the hafnium titanium nitride Hf2TiN4 (P4122, No. 91) was studied in DFT (r2SCAN), where its total magnetic moment per atom equals 0.00 μ_B/atom.

Within AFQMC on cohesion (against r2SCAN), KLiO2 (P21/m) is found to have an AFQMC correction to the cohesive energy of 0.01 eV/atom.

Within AMSET (on r2SCAN's bands), ZnGaAlAs2Se (P3m1, No. 156) (light: 638, lifetime: 1, gap: G0W0, bands: semilocal) is found to have a μe in the photovoltaic cell of 1407.1 cm²/(V s) and a hole mobility (μh) of the cell's absorber of 122.3 cm²/(V s).

aluminium sulfide (Al2S3) (Cc, No. 9) was studied in the RPA on formation and cohesion (on r2SCAN's orbitals), where its RPA cohesive energy equals 4.27 eV/atom and its formation energy in the random phase approximation equals -1.34 eV/atom. Experiment gives Al2S3 (P61) a cohesive energy of 4.59 eV per atom (heats of formation) and a formation enthalpy of -172.9 kcal/mol (298 K, combustion microbomb calorimetry).

Within r2SCAN+rVV10, a (001) slab of strontium calcium titanium oxide SrCaTiO4 (P4/nmm, No. 129) is found to have an ionisation energy of 4.16 eV.

TaNiB (P-62m) was studied in DFT (r2SCAN), where its atomic volume equals 10.9 A^3/atom.

Within DFT (r2SCAN), Cu2Se (P43212) is found to have an E_form of -0.10 eV/atom. In the lab, Cu2Se (α) shows a formation enthalpy of -59.3 kJ/mol (298.15 K, direct synthesis calorimetry).

the barium samarium copper oxide BaSm2CuO5 (P4/mbm, No. 127) was studied in DFT (r2SCAN) (remark: 4f moments left out), where its maximum atomic magnetic moment μ_max equals 0.62 μ_B, its magnetization equals 0.00 T and its energy by which FM order is favored over the best competing order equals -1 meV per magnetic atom.

Within r2SCAN+rVV10, (O2)Al2F8 (P21, No. 4) is found to have an E_form of -2.62 eV/atom.

Within DFT (r2SCAN), a (101)-oriented intermetallic HfTi2Mn8Zn surface (Cm, No. 8) is found to have a surface energy per unit area of 2.04 J/m^2.

Within DFT (r2SCAN), YFe10Ge2 (I4/mmm) is found to have an E_form of -0.14 eV/atom.

Within DFT (r2SCAN), the (110) surface of Cs3AuSn4 (P-4m2) is found to have a surface energy per unit area of 0.18 J/m^2.

a (10-11)-oriented Bi3RhZrIr3O14 surface (R-3m, No. 166) was studied in DFT (PBEsol), where its surface energy per unit area equals 1.09 J/m^2.

the calcium indium oxide CaIn2O2 (Cm, No. 8) was studied in DFT (r2SCAN), where its atomic volume equals 16.8 A^3/atom.

Within DFT (r2SCAN), the platinum silicide PtSi3 (P4/mbm, No. 127) is found to have a total magnetic moment per atom of 0.00 μ_B/atom.

Na2BaMgI6 (P21) was studied in DFT (r2SCAN), where its modulus of rigidity (G) equals 6 GPa and its modulus of elasticity in tension equals 17 GPa.

Within DFT (r2SCAN), La12CoNi6 (Im-3) is found to have an atomic volume of 27.0 A^3/atom.

Within DFT (r2SCAN), the nickel beryllium aluminum arsenide Ni2BeAlAs (P3m1, No. 156) is found to have a D_calc of 6.18 g/cm^3, a signed distance to the hull of all other phases (positive above) of 118 meV per atom, a cohesion energy of 4.30 eV/atom and a Fermi-level density of states of 0.26 per eV per atom.

Within r2SCAN+U, the magnesium vanadium oxide Mg4VO5 (I4/m, No. 87) is found to have a compression modulus of 171 GPa.

Within DFT (r2SCAN), MgB2C3 (C2/c) is found to have a D_calc of 2.39 g/cm^3, a signed distance to the hull of all other phases (positive above) of 34 meV per atom and a cohesion energy of 6.31 eV/atom.

Within DFT (r2SCAN), Co6Ga5Ge (Cmmm) is found to have an E_form of -0.15 eV/atom.

the tin tungsten oxide SnWO5 (P21/c, No. 14) was studied in r2SCAN+rVV10, where its D_calc equals 7.58 g/cm^3, its signed distance to the hull of all other phases (positive above) equals 62 meV per atom and its cohesion energy equals 5.84 eV/atom.

intermetallic Fe4Rh3Pt (I4/mmm, No. 139) was studied in DFT (r2SCAN), where its total magnetic moment per atom equals 0.00 μ_B/atom.

Within DFT (r2SCAN), CuHgFeS3 (C2) is found to have an atomic volume of 20.5 A^3/atom.

NaFe6P4 (P-6m2) was studied in DFT (r2SCAN) (remark: the magnetic order is undecided), where its total magnetic moment per atom equals 0.01 μ_B/atom.

FeRu3 (P-6m2) was studied in DFT (r2SCAN), where its maximum atomic magnetic moment μ_max equals 2.88 μ_B, its magnetization equals 0.00 T, its modulus of the electron spin polarization P(EF) equals 0.00 % and its energy by which FM order is favored over the best competing order equals -109 meV per magnetic atom.

the tantalum nitride Ta4N (C2/m, No. 12) (compare: mixture) was studied in BEEF-vdW, where its energy of formation ΔEf at the BEEF-vdW level equals -0.502 eV/atom, its formation energy uncertainty from the BEEF-vdW ensemble equals 0.081 eV/atom, its uncertainty in the energy above the competing-phase mixture equals 8 meV per atom and its fraction of the ensemble in which it is lower in energy than the mixture of competing phases equals 33 %.

the barium niobium oxide Ba2Nb2O5 (P4/mmm, No. 123) was studied in DFT (r2SCAN), where its D_calc equals 6.46 g/cm^3, its signed distance to the hull of all other phases (positive above) equals 56 meV per atom, its cohesion energy equals 6.31 eV/atom and its Fermi-level density of states equals 0.28 per eV per atom.

Within DFT (r2SCAN), Pt2Si3 (P63/mmc) is found to have an atomic volume of 15.9 A^3/atom.

Within DFT (r2SCAN), the manganese iron boride MnFe3B2 (Fmm2, No. 42) is found to have a maximum atomic magnetic moment μ_max of 2.63 μ_B, a magnetization of 2.01 T, a modulus of the electron spin polarization P(EF) of 24 % and an energy by which FM order is favored over the best competing order of 85 meV per magnetic atom.

Within a fit to the RPA's screening (on r2SCAN's bands), Ba2Si(BF4)2F6 (P1, No. 1) is found to have a screening parameter of 1.48 Å⁻¹.

Within r2SCAN+U+rVV10, Mn2SnSiO6 (I212121) is found to have a maximum atomic magnetic moment μ_max of 4.26 μ_B, a magnetization of 0.00 T and an energy by which FM order is favored over the best competing order of -13 meV per magnetic atom.